First-principles data

Compound & Space group & System & Method & Remark & Substitution energy E$_{sub}$ [eV] \\
\hline
tetragonal VNi & P4/nmm, no. 129 & $\mathrm{Ag_{Ni}}$, 1 out of 16 & AM05 & doubtful: it includes the strain energy of another functional's geometry & 1.58 \\
monoclinic PtSTe & Pm, no. 6 & $\mathrm{P_{Te}}$ (site 1 of 4), 1 out of 8 & PET-MAD-S 1.6 (machine-learned potential) & doubtful: it includes the strain energy of another functional's geometry & 0.34 \\